DFT results

We ran DFT-LDA on rhombohedral TiTaSi₂ (titanium tantalum silicide) (space group R-3m, #166) and found that its density of states within about 0.2 eV of the Fermi energy is 0.611 states/eV per atom and its Fermi-surface average of vF is 4.010 10⁵ m/s.
We ran DFT (PBEsol) on cubic Ni₂AgSn intermetallic (space group Fm-3m, #225) and found that its density of states within about 0.2 eV of the Fermi energy is 0.553 states/eV per atom, its Fermi-surface average of vF is 6.270 10⁵ m/s, its G_Hill is 34.19 GPa, its E_VRH is 95.72 GPa, its elastic constant C11 is 168.6 GPa and its elastic constant C12 is 154.1 GPa.
We ran AM05 on cubic trinickel silicide (Ni₃Si) (space group Pm-3m, #221) (remark: doubtful) and found that its density of states within about 0.2 eV of the Fermi energy is 0.449 states/eV per atom.
We ran WC on trigonal LaAl₂Ga₂ intermetallic (space group P-3m1, #164) and found that its density of states within about 0.2 eV of the Fermi energy is 0.466 states/eV per atom.
When L12 TaCo3 (space group Pm-3m) is calculated with DFT (PBEsol), the density of states within about 0.2 eV of the Fermi energy is 0.969 states/eV per atom, the Fermi-surface average of vF is 2.552 10⁵ m/s, the orientationally averaged unscreened plasma frequency is 4.412 eV and the directionally averaged resistivity–mean free path product is 9.451 10⁻¹⁶ Ω m².
When SrZn2Sb2 (space group P-3m1) (+4.5% biaxial strain in the (0001) plane, other dimensions held) is calculated with DFT (PBE) (remark: doubtful), the density of states within about 0.2 eV of the Fermi energy is 0.078 states/eV per atom.
When tetragonal WSiAs (space group P4/nmm, #129) is calculated with r²SCAN+SOC, the density of states within about 0.2 eV of the Fermi energy is 0.486 states/eV per atom.
We ran r2SCAN meta-GGA on Nb₂CSn MAX phase and found that its density of states within about 0.2 eV of the Fermi energy is 0.401 states/eV per atom.